α-cristobalite SiO2(101) with 4.9 single silanols per nm², band of the bend of OH bonded to Si (the highest in wavenumber of 3 such; one mode per cell) at the reacting site after the step Hf-O-H* + ZnEt2 → Hf-O-ZnEt* + C2H6 (earlier: HfCl4 binds at O-H and loses Cl as HCl, then H2O replaces the grafted group's Cl with OH, releasing HCl (three times)), 1.6 nm² cell by GGA-PBEsol (remark: such values missed their lab check in r2SCAN+rVV10; another conformer than in r2SCAN+rVV10; the product may have lower forms) -> harmonic vibrational wavenumber ν̃ 1055 cm⁻¹